Calculated properties

r²SCAN+rVV10 run on LiCuO2 (#14) finished: lowest optical vibration at Γ = 148 cm⁻¹, highest vibration at Γ, with the longitudinal shift = 698 cm⁻¹